Simulation summary

* a-SiO2 (4.1 OH/nm²), reaction O-[C3H9Si]* + AlCl3 → O-AlCl2* + [C3H9Si]Cl at a full inhibitor layer of (dimethylamino)trimethylsilane (bound by SiMe3(NMe2) + H* → SiC3H9* + C2H7N; 2.8 per nm²), 1.45 nm² supercell, gas pressure 10 Pa: transition-state theory on r2SCAN+rVV10 (remark: not checked against measurements; one patch of a glass that a learned potential made; the slab has a lower form; with estimated vibrations) log10 of the net rate per site in s⁻¹ at 150 °C, ignoring competing reactions -4.7, log10 of the net rate per site in s⁻¹ at 250 °C, ignoring competing reactions -3.9, log10 of the net rate per site in s⁻¹ at 350 °C, ignoring competing reactions -3.4
* wurtzite Al0.75Sc0.25N alloyed with Y at 16.7% of the cation sites, (0001) epitaxial film, -2% biaxial strain, alloy modeled by one Al28Sc12Y8N48 SQS: PBEsol (remark: not checked against measurements) low-frequency dielectric constant for E ⊥ c, clamped cell 10.74, clamped static relative permittivity along the c axis 13.98
* MoP [P-6m2], free-standing 1.78 nm thick (11-20) film, 11 atomic layers: RPBE on rescaled r2SCAN geometries (remark: not checked against measurements) E − E_bulk per atom at 0 K 0.227 eV per atom, effective surface energy γ_eff at 0 K (excess energy per nominal area) 2.21 J/m^2
* the gas-phase ion-pair formation e⁻ + InMe3(NCMe) → InMe2(NCMe)⁺ + CH3⁻ + e⁻, NCMe: acetonitrile: ωB97M-V//ωB97X-D3(BJ) (remark: not checked against measurements) reaction threshold energy from thermochemistry at 0 K 7.56 eV
* the gas-phase silylation Mo(CH2CHCH2)Cp(CO)2 + SiH4 → Mo(SiH3)Cp(CO)2 + CH3CHCH2: ωB97M-V//ωB97X-D3(BJ) Eckart transmission coefficient for the highest-energy transition state at 100 °C 1.4, Eckart transmission coefficient for the highest-energy transition state at 200 °C 1.2, Eckart transmission coefficient for the highest-energy transition state at 300 °C 1.2, Eckart transmission coefficient for the highest-energy transition state at 400 °C 1.1
* gaseous Mo(Me-amd), name: (N,N'-dimethylacetamidinato)molybdenum: ωB97M-V//ωB97X-D3(BJ) (remark: a ground state's spin is unsure) Mo 5s character of the excess-electron orbital in the relaxed anion 55 %, Mo 4d character of the excess-electron orbital in the relaxed anion 15 %, N 2p character of the excess-electron orbital in the relaxed anion 6 %, fraction of the relaxed anion's excess-electron orbital outside the occupied free-atom shells 20 %, root-mean-square radius of the excess electron's orbital at the optimized anion geometry 2.6 Å
* gaseous SnMe2(SiH3), name: dimethyl(silyl)tin: ωB97M-V//ωB97X-D3(BJ) Sn 5p character of the excess-electron orbital in the relaxed anion 55 %, Sn 5s character of the excess-electron orbital in the relaxed anion 21 %, H 1s character of the excess-electron orbital in the relaxed anion 7 %, C 2p character of the excess-electron orbital in the relaxed anion 7 %, Si 3p character of the excess-electron orbital in the relaxed anion 5 %, root-mean-square radius of the excess electron's orbital at the optimized anion geometry 2.1 Å
* clean (110) surface of molybdenum, reaction Mo(CO)6 → Mo(CO)6* (between the inhibitors) at a full inhibitor layer of (dimethylamino)trimethylsilane (bound by SiMe3(NMe2) → SiC5H14N* + ½ H2; 2.0 per nm²), 1.54 nm² supercell, gas pressure 10 Pa: transition-state theory on rev-vdW-DF2//r2SCAN+rVV10 (remark: not checked against measurements; from a constrained structure, not a true saddle; its electronic state is in doubt; the inhibitors move aside, over an unknown barrier; the top may be a constrained point on the way into the layer; with estimated vibrations) log10 of the rate constant from the adsorbed state in s⁻¹ at 250 °C 3.6
* dissociative electron attachment to gas-phase SeO2Br2 yielding Br⁻ and SeO2Br: B2GP-PLYP-D3(BJ)//ωB97X-D3(BJ) (remark: not checked against measurements) reaction threshold energy from thermochemistry at 0 K -1.79 eV
* oxygen vacancy in amorphous mixed In–Zn oxide, metal ratio In:Zn = 1:1, S4 (162-atom structural model): DD-PBE0 + transition-state theory with r2SCAN prefactors (remark: a learned potential made the glass; not checked against measurements; the highest saddle's energy is only estimated) log10 of the defect diffusion coefficient in cm²/s for charge state +2 at 100 °C -20.8, log10 of the defect diffusion coefficient in cm²/s for charge state +2 at 200 °C -16.7, log10 of the defect diffusion coefficient in cm²/s for charge state +2 at 300 °C -14.1, log10 of the defect diffusion coefficient in cm²/s for charge state +2 at 400 °C -12.2
* hydroxyl-covered monoclinic HfO2(001) with 7.6 bridged OH groups per nm², band of the umbrella of CH3 bonded to Si (3 modes per cell) at the reacting site after the step O-H* + SiMe3(NMe2) → O-SiMe3* + HNMe2, cell area 1.1 nm²: rev-vdW-DF2 (remark: such values missed their lab check in r2SCAN+rVV10; the product may have lower forms) harmonic freq. (intensity-weighted avg.) 1227 cm-1
* SiClI_ads → SiI_ads + Cl_ads on silicon-terminated Mo3Si(110): rev-vdW-DF2 Cl–Si distance in the transition state, breaking bond 2.92 Å, magnitude of the imaginary frequency at the transition state in the rigid-slab approximation 144 cm-1, net charge on the adsorbate at the saddle point (Bader partitioning) -0.54 e, ZPE(TS) − ZPE(reactant state) -0.01 eV
* gas-phase reaction ScCl3(AsH3) → ScCl3 + AsH3: a collision-limit estimate on PBE0-D3(BJ) (remark: not checked against measurements) upper limit of log10 k∞ (k∞ in s⁻¹) at 200 °C 8.3, upper limit of log10 k∞ (k∞ in s⁻¹) at 300 °C 9.8, upper limit of log10 k∞ (k∞ in s⁻¹) at 400 °C 10.9
* amorphous ternary oxide containing indium and zinc in a mole ratio of 5 to 1, In atom (bonded to 6 O; 3.90 Å from the defect) at an O vacancy holding two H (charge +2; as one H on metal and a hydroxyl; the missing O was bonded to 4 In and 1 Zn; nearest metals Zn at 2.0 Å, In at 2.3 Å, In at 2.6 Å, In at 2.7 Å and In at 2.8 Å): r2SCAN (remark: such values missed their lab check, which had only other elements; a learned potential made the glass) ¹¹⁵In NMR quadrupolar coupling parameter C_Q -163 MHz, quadrupolar asymmetry 0.29
* the gas-phase dissociative electron attachment e⁻ + CF3CF=CHF → CF3CFCF⁻ + H, parent molecule: (Z)-1,2,3,3,3-pentafluoropropene: r2SCAN-D4//ωB97X-D3(BJ) (remark: not checked against measurements) reaction threshold energy from thermochemistry at 0 K 2.18 eV
* gas-phase dissociative ionization e⁻ + WCl5(PMe3) → WCl4(PMe3) + Cl⁺ + 2 e⁻: ωB97M-V//ωB97X-D3(BJ) (remark: not checked against measurements) reaction threshold energy from thermochemistry at 0 K 15.53 eV